Computed values

crystal; symmetry; system; functional; median energy of the optical transitions [eV]
Pb2SrTe3; P-3m1, No. 164; on the lattice of SrCa2Te3; HSE06+BSE; 3.026